Calculated properties

formula & space group & case & experiment & method & remark & conduction-band effective mass [m₀] \\
\hline
Ag2SiO3 & P212121 & - & - & DFT-PBEsol & - & 0.58 \\
InGa4Al2Sb7 & R3m, rhombohedral & - & - & DFT-r2SCAN & doubtful: the gap is so narrow that the bands may be inverted & 0.03 \\
PbCaZnS3 & Cmcm, orthorhombic & - & - & HLE16 & - & 0.66 \\
ordered Sn0.5Ge0.5Si2N4 & Pm, monoclinic & -1% uniaxial strain along [100] & - & mBJ & - & 0.50 \\
scandium(III) selenide & Fddd, orthorhombic & -1.5% uniaxial strain along [001] & - & DFT-PBEsol & doubtful: the gap is so narrow that the bands may be inverted & 0.35 \\
ordered ZnSe0.2Te0.8 & I-4, tetragonal & - & - & DFT-r2SCAN & - & 0.11 \\
SrCaMgPAs & Cmc21, orthorhombic & +1.2% biaxial strain in the (100) plane & - & GLLB-SC & - & 0.39 \\
PbMgS2 & P3m1, trigonal & - & - & DFT-PBEsol & - & 0.47 \\
Y4Hf3Zr3O18 & Cm & at 5 GPa & - & DFT-HSE06 & doubtful & 0.88 \\
C9H11ClN2O & P-1 & at 2 GPa & - & SCAN+rVV10 & doubtful & 4.87 \\
BaCu2SiTe4 & I222 & - & - & TASK & - & 0.33 \\
BaYCuTe2Se & Cmc21 & - & - & DFT-r2SCAN & - & 0.57 \\
RbSeO2F & P21/m, monoclinic & +0.8% biaxial strain in the (001) plane & - & DFT-r2SCAN & doubtful & 1.20 \\
molybdenum disulfide & P-6m2, hexagonal & at 2 GPa & MoS2 (P63/mmc): electron mass 0.85 m_e (approximate, electron-doped surface layer, density of order 1e13 cm-2, ARPES) & GFN1-xTB (tight binding) & doubtful: it relaxed to a cell whose proportions differ from the given one's by over 8% & 0.82 \\
KYHfTiO6 & F-43m, cubic & - & - & DFT-r2SCAN & - & 0.55 \\
pyrochlore TlTaO3 & - & - & - & DFT-r2SCAN & - & 0.32 \\
h-boron nitride & P63/mmc, hexagonal & -1.2% uniaxial strain along [1-100] & - & rSCAN & - & 0.54 \\
SbNO & Cc & - & - & GLLB-SC & - & 0.56 \\
Ba4GaTaO8 & Cmmm, orthorhombic & - & - & MS0 & - & 1.07 \\
tantalum pentoxide & C2/m, monoclinic & +2.4% uniaxial strain along [001] & - & DFT-PBEsol & - & 0.72 \\
ordered In0.2Ga0.8N & Cm, monoclinic & at 6 GPa & - & r2SCAN+rVV10 & - & 0.15 \\
2H-tungsten diselenide & P63/mmc, hexagonal & +3.38% shear strain between [11-20] and [1-100] & - & GFN1-xTB (tight binding) & doubtful & 0.60 \\
ScBr3 & P63/m & - & - & DFT-r2SCAN & doubtful & 1.55 \\
CdTiN2 & Pna21, orthorhombic & on the lattice of ZnTiN2 & - & DFT-r2SCAN & doubtful: two programs disagree under PBEsol & 1.12 \\